* Zr2MoAl (#123): r²SCAN reflectance at 450 nm 59 %, reflectance at 550 nm 52 %, reflectance at 633 nm 52 %, reflectance at 650 nm 52 %
* Rb2ZrS4 (#61): r²SCAN + spin-orbit coupling VB spin splitting 0.00 meV, valence-band spin-splitting coefficient α 0.00 eV Å, spin splitting ΔCB 0.00 meV, conduction-band spin-splitting constant α 0.00 eV Å